{"compound": "MnSnCl₆", "space_group": "#146", "system": "+3% biaxial (0001) strain at constant perpendicular cell length", "method": "rev-vdW-DF2", "largest on-site spin moment [μB]": 4.411, "strain energy [meV/atom]": 6.589, "avg. in-plane stress (+ = tension) [GPa]": 1.571}
{"compound": "K₂Ni₃Si₅O₁₄", "space_group": "#2", "method": "PBE+U", "largest on-site spin moment [μB]": 1.780}
{"compound": "CrBN₂", "space_group": "#187", "method": "rVV10", "remark": "doubtful", "largest on-site spin moment [μB]": 0.790}
{"compound": "Ag₃NiB₃O₇", "space_group": "#2", "method": "PBE+U", "largest on-site spin moment [μB]": 1.800}
{"compound": "Li₃CuF₆", "space_group": "#148", "method": "LDA+U", "largest on-site spin moment [μB]": 1.137}
{"compound": "MnFe₂Ni₃P₂", "space_group": "#5", "method": "DFT (PBE)", "largest on-site spin moment [μB]": 2.330}
{"compound": "Ba2TiMnO6", "space_group": "P4/mmm", "system": "on the lattice of Sr2TiMnO6", "method": "DFT (PBE)", "largest on-site spin moment [μB]": 2.543}
{"compound": "Ni₂GaGe₃", "space_group": "#20", "method": "DFT (PBE)", "largest on-site spin moment [μB]": 0.000}